First-principles data

Formula; System; Theory; Remark; Lattice thermal conductivity reduction at 300 K [%]; Additional thermal resistivity at 300 K [m K/kW]
3C-SiC; N at an interstitial site, charge state +1, 2 unpaired electrons, free-carrier scattering neglected, defect concentration 1 × 10²⁰ cm⁻³; r²SCAN + T-matrix and Boltzmann transport; "this method missed its lab check on dopants that give free carriers; the defect's scattering is probably a little low; leaves out scattering by the defect's spin or reorientation; may not be converged in the phonon mesh"; 46; 1.7
2H-AlN; Al-site Ti, neutral spin-1/2 defects at 1×10²⁰ cm⁻³, direction-averaged; HSE06 (partly with r²SCAN force constants) + T-matrix and Boltzmann transport; "the same calculation in r2SCAN missed its lab check; leaves out scattering by the defect's spin or reorientation"; 52; 3.2